compound; case; theory; Bader charge of the reacting Cu atom at the transition state [e]; Bader charge of the reacting O atom at the transition state [e]; Bader charge of the reacting H atom at the transition state [e]
bare Cu(111) slab; "reaction PhPO3H2 → C6H6O3P* + H* (by O-H scission; PhPO3H2 = phenylphosphonic acid), A = 0.88 nm² per cell"; r²SCAN+rVV10; 0.03; -1.44; 0.12